Task: estimate the PBEsol ΔSCF on HSE06 geometries result for a Si atom (bonded to 2 Si at 2.37 to 2.50 Å and 1 Ge at 2.41 Å; 1.9 Å from the defect's centre; 3.5 Å into the Si0.5Ge0.5 from the interface) at a Si vacancy (charge -1; spin moment 1 μB; 4.9 Å into the Si0.5Ge0.5 from the interface) in a stack of Si0.5Ge0.5 biaxially strained to match the underlying Si(001) substrate (remark: atoms' shifts narrowly missed their lab check; one small model of the interface; includes a move of the unpaired electrons, which photoemission may not show; the frozen core made Si's shifts 12% too large in test molecules).
Answer: core-hole screening contribution to the Si 2p shift with respect to the same atom in the absence of the defect -0.42 eV